Relaxed structures from a DFT study of the N vacancy at the perfect screw dislocation in BN (F-43m)

They can include metastable forms and reference structures, such as a clean host or a free molecule. Learned potentials proposed many of the starting structures, and made any amorphous part.

The defect in the dipole's cell (B288N287, charge +1), relaxed in r2SCAN:
575
Lattice="13.5706 -12.5353 1.2763 13.1723 12.5353 -1.2763 0 0 10.2107" pbc="T T T"
N 7.883 5.992 -0.604
B 9.373 6.495 -0.479
N 9.369 8.054 -0.46
N 10.877 3.889 -0.354
N 16.784 6.027 -0.357
B 18.265 6.552 -0.432
N 15.318 3.931 -0.273
B 12.352 4.421 -0.311
B 16.786 4.469 -0.327
N 12.343 5.987 -0.336
B 13.818 6.522 -0.31
N 13.809 8.086 -0.284
B 10.851 8.578 -0.341
B 15.281 8.622 -0.277
N 10.839 10.141 -0.253
N 13.878 1.825 -0.154
B 15.331 2.368 -0.189
N 15.26 10.189 -0.198
B 12.302 10.681 -0.168
N 12.48 -0.289 0.032
N 16.898 -0.235 0.039
B 9.507 0.192 0.01
B 25.075 0.236 0.03
B 2.738 0.284 0.026
B 13.921 0.256 -0.014
B 16.933 -1.806 0.2
N 8.153 -0.388 0.245
B 7.048 0.384 0.245
N 2.705 1.851 0.169
N 11.051 -2.4 0.253
B 4.159 2.396 0.252
N 4.16 3.951 0.341
B 19.947 -3.923 0.515
N 19.959 -2.339 0.473
B 8.085 -1.861 0.48
N 7.13 1.862 0.507
B 22.037 2.331 0.464
N 22.018 3.887 0.509
B 5.638 4.471 0.459
B 7.13 6.526 0.606
N 20.57 1.775 0.744
B 6.576 -3.902 0.765
N 6.572 -2.339 0.815
B 21.433 -1.952 0.758
B 8.65 2.329 0.793
N 8.639 3.893 0.763
B 19.013 4.467 0.815
N 10.117 5.976 0.842
N 19.015 6.019 0.794
N 5.087 -4.423 0.865
N 17.535 3.947 0.935
B 10.127 4.411 0.864
B 11.598 6.502 0.919
B 16.037 6.544 0.942
N 11.591 8.065 0.946
B 20.635 0.262 1.039
B 17.537 2.394 1.025
N 13.101 3.908 0.998
B 14.57 4.446 0.992
N 14.563 6.009 0.965
N 16.03 8.107 0.965
B 13.064 8.6 1.003
B 3.549 -1.809 1.085
N 11.662 1.799 1.079
N 16.087 1.85 1.109
B 13.119 2.341 1.079
N 13.046 10.166 1.084
B 14.507 10.706 1.122
N 10.292 -0.32 1.343
N 14.681 -0.261 1.302
N 25.836 -0.285 1.251
N 3.493 -0.236 1.255
N 19.195 -0.235 1.323
B 11.719 0.225 1.266
B 22.902 0.24 1.303
B 0.544 0.258 1.296
B 4.921 0.32 1.335
B 16.124 0.285 1.256
B 14.714 -1.829 1.433
N 11.856 -10.735 1.475
B 13.322 -10.192 1.473
B 13.269 -3.936 1.55
N 13.258 -2.372 1.47
B 10.301 -1.88 1.526
N 4.905 1.877 1.526
N 13.302 -8.629 1.554
B 14.773 -8.089 1.56
N 14.767 -6.527 1.587
B 11.803 -6.033 1.632
B 16.24 -5.991 1.612
N 11.8 -4.475 1.604
N 16.237 -4.427 1.589
B 17.712 -3.899 1.632
N 17.705 -2.327 1.552
B 19.176 -1.807 1.603
N 22.802 1.775 1.595
B 10.332 -8.121 1.685
N 10.323 -6.565 1.707
N 8.839 -2.421 1.701
B 6.366 2.407 1.71
N 19.213 -6.51 1.759
B 8.831 -3.952 1.773
N 6.388 3.944 1.784
B 7.331 -6.003 1.948
N 20.7 -4.446 1.873
B 21.26 4.435 1.871
N 7.882 5.996 1.947
N 7.331 -4.448 1.956
B 22.188 -3.952 2.04
N 19.77 3.923 2.032
B 7.884 4.436 1.953
N 22.178 -2.366 2.084
B 19.745 2.388 2.121
B 9.369 6.505 2.069
B 18.265 6.551 2.118
N 9.363 8.07 2.085
B 4.336 -3.899 2.2
N 9.428 1.779 2.227
N 10.876 3.89 2.198
B 12.351 4.422 2.241
B 16.786 4.468 2.223
N 12.342 5.988 2.217
N 16.784 6.026 2.194
B 13.817 6.523 2.242
B 10.845 8.586 2.208
N 4.315 -2.329 2.282
B 23.666 -1.868 2.293
B 5.786 -1.797 2.25
N 18.294 1.864 2.296
B 10.895 2.317 2.28
N 15.318 3.931 2.278
N 13.808 8.087 2.268
B 15.28 8.622 2.275
N 10.833 10.146 2.292
N 13.877 1.825 2.397
B 15.331 2.368 2.361
N 15.259 10.189 2.355
B 12.297 10.683 2.382
N 1.294 -0.261 2.532
N 23.643 -0.307 2.484
N 5.695 -0.208 2.535
B 13.92 0.256 2.536
B 18.328 0.316 2.494
N 12.479 -0.289 2.583
N 16.893 -0.237 2.571
B 9.507 0.192 2.562
B 25.096 0.236 2.567
B 2.739 0.284 2.579
N 14.072 -10.71 2.709
B 15.53 -10.168 2.744
B 12.505 -1.856 2.722
B 16.93 -1.808 2.746
N 2.706 1.851 2.722
B 11.11 -10.211 2.823
N 15.517 -8.604 2.827
N 14.017 -4.45 2.837
B 15.486 -3.913 2.831
N 11.051 -2.401 2.805
N 15.472 -2.346 2.752
N 8.153 -0.387 2.797
B 7.048 0.385 2.798
B 4.159 2.396 2.805
N 11.079 -8.649 2.905
B 12.557 -8.111 2.863
B 16.986 -8.067 2.882
N 12.548 -6.551 2.887
N 16.985 -6.508 2.911
B 14.022 -6.013 2.863
B 11.054 -3.956 2.891
N 4.16 3.951 2.894
B 9.576 -6.035 3.029
B 18.463 -5.985 2.988
N 9.577 -4.487 3.006
N 18.462 -4.422 2.967
N 19.943 -2.341 3.021
B 8.085 -1.861 3.033
B 22.012 2.347 3.049
B 5.638 4.473 3.012
B 19.944 -3.908 3.071
N 7.13 1.863 3.06
N 22.013 3.894 3.064
N 8.085 -6.547 3.154
B 7.129 6.532 3.158
B 6.576 -3.902 3.317
B 21.435 -1.849 3.329
N 20.499 1.874 3.33
B 8.649 2.33 3.345
N 8.639 3.895 3.315
N 19.015 6.02 3.343
N 5.087 -4.424 3.416
N 6.572 -2.34 3.367
B 10.126 4.414 3.415
B 19.009 4.47 3.368
N 10.116 5.98 3.393
N 21.511 -0.366 3.503
N 13.101 3.908 3.55
N 17.534 3.947 3.484
B 14.569 4.446 3.544
N 14.562 6.01 3.518
B 11.596 6.505 3.47
B 16.037 6.544 3.493
N 11.588 8.069 3.497
N 16.029 8.107 3.518
B 3.549 -1.808 3.638
B 20.399 0.406 3.572
N 11.662 1.799 3.631
B 13.119 2.341 3.631
B 17.531 2.394 3.576
B 13.061 8.602 3.555
N 13.043 10.167 3.637
N 16.083 1.849 3.658
B 14.504 10.706 3.675
N 25.837 -0.286 3.8
N 3.493 -0.236 3.808
B 11.719 0.225 3.818
B 22.871 0.213 3.818
B 0.542 0.258 3.849
B 16.12 0.284 3.802
N 10.292 -0.32 3.895
N 14.678 -0.261 3.85
N 19.073 -0.205 3.861
B 4.92 0.32 3.888
N 11.861 -10.735 4.026
B 13.323 -10.191 4.027
N 13.257 -2.373 4.022
B 14.711 -1.829 3.984
N 13.303 -8.628 4.107
B 14.773 -8.089 4.113
N 14.766 -6.527 4.14
N 16.234 -4.427 4.142
B 13.269 -3.936 4.102
N 17.693 -2.326 4.105
B 10.301 -1.88 4.078
B 19.156 -1.798 4.141
N 4.905 1.877 4.079
B 10.33 -8.12 4.24
B 11.803 -6.033 4.184
B 16.239 -5.992 4.165
N 11.799 -4.475 4.156
B 17.707 -3.899 4.184
N 22.796 1.781 4.15
N 10.323 -6.564 4.259
N 19.212 -6.509 4.311
B 8.831 -3.952 4.325
N 8.838 -2.421 4.254
B 6.366 2.407 4.262
N 6.388 3.944 4.336
N 20.698 -4.443 4.425
B 21.254 4.445 4.431
B 7.331 -6.002 4.499
N 7.331 -4.448 4.508
B 7.884 4.437 4.505
N 7.882 5.996 4.5
B 22.19 -3.942 4.601
N 19.758 3.948 4.598
B 9.37 6.505 4.624
N 9.366 8.062 4.645
N 22.193 -2.4 4.664
B 19.73 2.42 4.677
N 16.783 6.027 4.747
B 18.264 6.553 4.672
B 4.335 -3.899 4.753
N 4.315 -2.329 4.834
B 5.786 -1.797 4.803
N 9.428 1.779 4.779
B 10.895 2.317 4.831
N 10.876 3.89 4.75
N 15.317 3.931 4.83
B 12.351 4.423 4.793
B 16.785 4.469 4.776
N 12.342 5.989 4.769
B 13.816 6.523 4.794
N 13.807 8.088 4.821
B 10.844 8.585 4.764
B 15.279 8.623 4.828
B 23.659 -1.87 4.853
N 13.876 1.824 4.949
N 18.276 1.88 4.856
B 15.328 2.368 4.913
N 10.834 10.145 4.853
N 15.258 10.189 4.908
B 12.294 10.684 4.938
N 23.644 -0.312 5.037
N 1.291 -0.261 5.085
N 12.478 -0.29 5.135
N 5.695 -0.208 5.088
N 16.869 -0.234 5.129
B 9.507 0.193 5.115
B 25.08 0.232 5.119
B 2.737 0.283 5.132
B 13.918 0.256 5.087
B 18.286 0.328 5.051
N 14.072 -10.71 5.262
B 15.529 -10.168 5.298
N 15.466 -2.346 5.305
B 12.504 -1.856 5.275
B 16.92 -1.807 5.298
N 2.705 1.851 5.275
B 11.096 -10.211 5.379
N 15.517 -8.604 5.379
B 12.555 -8.112 5.416
B 16.986 -8.067 5.434
N 12.547 -6.551 5.439
B 14.021 -6.013 5.416
N 14.015 -4.451 5.39
B 11.054 -3.956 5.444
B 15.483 -3.913 5.384
N 11.05 -2.401 5.357
N 8.153 -0.387 5.35
B 7.048 0.384 5.35
B 4.158 2.396 5.358
N 4.16 3.951 5.447
N 11.078 -8.647 5.457
N 16.985 -6.507 5.464
B 18.463 -5.984 5.54
N 18.46 -4.42 5.52
B 9.576 -6.033 5.582
N 9.577 -4.486 5.559
B 19.942 -3.903 5.618
N 19.94 -2.334 5.569
B 8.085 -1.861 5.585
N 7.129 1.862 5.612
B 22.014 2.341 5.594
N 22.011 3.896 5.617
B 5.638 4.472 5.564
N 8.084 -6.541 5.709
B 7.128 6.532 5.709
B 6.576 -3.902 5.87
N 6.572 -2.339 5.92
B 21.442 -1.853 5.896
N 20.496 1.87 5.874
B 8.649 2.329 5.898
N 8.639 3.894 5.868
B 19.006 4.48 5.924
N 10.118 5.976 5.946
N 19.012 6.027 5.901
N 5.087 -4.423 5.969
N 17.53 3.953 6.041
B 10.127 4.412 5.968
B 11.597 6.504 6.024
B 16.037 6.544 6.047
N 21.51 -0.376 6.139
B 20.404 0.399 6.138
B 17.525 2.402 6.13
N 13.101 3.908 6.102
B 14.569 4.446 6.097
N 14.562 6.009 6.07
N 11.589 8.067 6.053
N 16.029 8.107 6.07
B 13.061 8.601 6.109
B 3.547 -1.809 6.191
N 11.662 1.799 6.184
N 16.078 1.852 6.214
B 13.119 2.341 6.184
N 13.042 10.167 6.192
B 14.502 10.706 6.229
N 10.293 -0.32 6.448
N 14.672 -0.261 6.406
N 25.831 -0.286 6.357
N 3.491 -0.236 6.362
N 19.062 -0.203 6.402
B 11.719 0.225 6.371
B 22.867 0.205 6.379
B 0.537 0.257 6.403
B 4.92 0.32 6.44
B 16.108 0.286 6.357
B 14.708 -1.83 6.538
N 11.856 -10.734 6.579
B 13.319 -10.193 6.58
N 13.255 -2.373 6.575
B 10.301 -1.88 6.631
N 4.904 1.877 6.632
N 13.301 -8.628 6.66
B 14.772 -8.09 6.666
N 14.766 -6.527 6.693
B 11.803 -6.033 6.737
B 16.239 -5.992 6.717
N 11.799 -4.475 6.709
N 16.233 -4.427 6.694
B 13.268 -3.936 6.655
B 17.706 -3.899 6.735
N 17.689 -2.326 6.656
B 19.148 -1.79 6.68
N 22.795 1.783 6.706
B 10.329 -8.119 6.792
N 10.322 -6.563 6.812
N 8.839 -2.421 6.807
B 6.366 2.407 6.815
N 19.212 -6.509 6.864
B 8.831 -3.951 6.878
N 6.388 3.943 6.889
N 20.699 -4.443 6.978
B 21.255 4.443 6.982
B 7.33 -5.999 7.054
N 7.331 -4.446 7.062
B 7.884 4.435 7.057
N 7.883 5.993 7.053
B 22.192 -3.948 7.158
N 22.196 -2.407 7.235
B 19.732 2.416 7.223
N 19.759 3.946 7.151
B 9.372 6.498 7.177
B 18.264 6.553 7.227
N 9.37 8.053 7.2
B 4.335 -3.899 7.306
N 9.428 1.778 7.332
N 10.877 3.889 7.303
B 12.352 4.422 7.346
B 16.785 4.471 7.331
N 12.343 5.987 7.322
N 16.783 6.028 7.302
B 13.817 6.522 7.347
B 10.847 8.581 7.319
N 4.315 -2.329 7.387
B 23.658 -1.872 7.412
B 5.786 -1.797 7.356
N 18.276 1.88 7.409
B 10.895 2.316 7.385
N 15.318 3.932 7.385
N 13.808 8.087 7.374
B 15.28 8.622 7.381
N 10.833 10.145 7.413
N 13.877 1.825 7.504
B 15.329 2.369 7.468
N 15.259 10.189 7.461
B 12.294 10.683 7.493
N 1.287 -0.261 7.64
N 23.637 -0.312 7.608
N 5.695 -0.208 7.641
B 13.918 0.257 7.643
B 18.283 0.327 7.597
N 12.479 -0.289 7.691
N 16.867 -0.234 7.682
B 9.508 0.192 7.668
B 25.074 0.232 7.677
B 2.735 0.283 7.685
N 14.07 -10.711 7.815
B 15.528 -10.168 7.85
B 12.505 -1.856 7.829
B 16.918 -1.806 7.85
N 2.704 1.85 7.828
B 11.094 -10.212 7.929
N 15.516 -8.604 7.932
N 14.016 -4.45 7.943
B 15.483 -3.913 7.937
N 11.051 -2.4 7.911
N 15.466 -2.346 7.858
N 8.153 -0.387 7.903
B 7.048 0.384 7.903
B 4.158 2.395 7.91
N 11.078 -8.647 8.009
B 12.555 -8.111 7.968
B 16.986 -8.067 7.987
N 12.547 -6.55 7.992
N 16.985 -6.507 8.016
B 14.021 -6.013 7.968
B 11.054 -3.956 7.997
N 4.16 3.951 7.999
B 9.576 -6.033 8.135
B 18.463 -5.985 8.091
N 9.577 -4.486 8.112
N 18.461 -4.42 8.072
N 19.943 -2.336 8.125
B 8.085 -1.861 8.138
B 22.023 2.337 8.134
B 5.638 4.471 8.117
B 19.942 -3.905 8.168
N 7.129 1.862 8.165
N 22.013 3.893 8.168
N 8.084 -6.541 8.262
B 7.129 6.525 8.261
B 6.576 -3.901 8.424
N 20.503 1.861 8.416
N 8.639 3.893 8.421
N 5.087 -4.422 8.523
N 6.572 -2.339 8.473
B 21.436 -1.862 8.455
B 8.65 2.328 8.451
B 10.127 4.41 8.522
B 19.012 4.471 8.479
N 10.118 5.974 8.5
N 19.015 6.022 8.455
N 17.535 3.95 8.596
N 14.563 6.009 8.624
B 11.599 6.501 8.577
B 16.037 6.544 8.6
N 11.591 8.064 8.605
N 16.029 8.107 8.624
B 3.548 -1.809 8.743
B 20.397 0.401 8.706
N 11.662 1.799 8.737
B 13.119 2.341 8.738
B 17.534 2.399 8.684
N 13.101 3.908 8.656
B 14.57 4.446 8.651
B 13.064 8.599 8.661
N 13.045 10.166 8.744
N 21.501 -0.383 8.778
N 16.086 1.851 8.771
B 14.506 10.706 8.78
N 25.821 -0.286 8.918
N 3.492 -0.236 8.914
N 19.061 -0.206 8.946
B 11.719 0.225 8.924
B 22.861 0.209 8.947
B 16.119 0.288 8.914
N 10.293 -0.32 9.001
N 14.68 -0.261 8.963
B 0.535 0.258 8.958
B 4.92 0.32 8.992
N 11.856 -10.734 9.132
B 13.318 -10.193 9.131
N 13.258 -2.372 9.129
B 14.713 -1.829 9.093
N 13.302 -8.628 9.212
B 14.772 -8.09 9.218
N 14.767 -6.527 9.245
N 16.235 -4.427 9.247
B 13.269 -3.936 9.208
N 17.693 -2.327 9.209
B 10.301 -1.88 9.184
B 19.142 -1.789 9.222
N 4.905 1.877 9.184
B 10.33 -8.12 9.343
B 11.803 -6.032 9.29
B 16.24 -5.992 9.27
N 11.8 -4.475 9.262
B 17.708 -3.9 9.287
N 22.802 1.784 9.255
N 10.323 -6.564 9.365
N 19.212 -6.511 9.416
B 8.831 -3.952 9.431
N 8.839 -2.421 9.359
B 6.366 2.406 9.367
N 6.388 3.943 9.442
N 20.702 -4.45 9.531
B 21.26 4.437 9.533
B 7.331 -6.001 9.608
N 7.331 -4.447 9.615
B 7.884 4.434 9.611
B 22.196 -3.972 9.708
N 19.77 3.928 9.708
N 22.196 -2.418 9.785
B 19.756 2.386 9.78
B 4.336 -3.899 9.859
N 4.315 -2.328 9.94
B 5.786 -1.797 9.908
N 9.428 1.778 9.885
B 10.895 2.316 9.938
B 23.661 -1.879 9.972
N 18.298 1.871 9.969
N 1.292 -0.261 10.19
N 23.596 -0.31 10.188
N 5.695 -0.208 10.193
B 18.323 0.327 10.153
N 14.069 -10.711 10.368
B 15.528 -10.168 10.402
N 15.473 -2.345 10.413
B 12.506 -1.856 10.381
B 11.099 -10.211 10.478
N 15.517 -8.604 10.485
B 12.556 -8.111 10.52
B 16.986 -8.068 10.54
N 12.548 -6.55 10.545
B 14.022 -6.013 10.521
N 14.017 -4.45 10.496
B 11.054 -3.956 10.55
B 15.486 -3.912 10.49
N 11.08 -8.647 10.562
N 16.986 -6.507 10.569
B 18.464 -5.987 10.645
N 18.464 -4.42 10.625
B 9.577 -6.034 10.687
N 9.577 -4.487 10.664
N 8.085 -6.545 10.814
